[HSE06 on r2SCAN geometries] amorphous In-Zn-O with In:Zn = 1:1, O atom (bonded to 1 In and 2 Zn; 3.42 Å from the defect) at interstitial H (charge +1; as a hydroxyl; nearest metals In at 2.6 Å, In at 2.6 Å, In at 2.8 Å, Zn at 2.9 Å and Zn at 3.1 Å) (remark: such values missed their lab check; a learned potential made the glass): ¹⁷O C_Q = 5.03 MHz